Calculated properties

Crystal	System	Method	Bulk modulus [GPa]	experiment
beta-silicon nitride	initial structure: P63/m	PET-OMat-S (machine-learned potential)	231	bulk modulus = 234 GPa (β)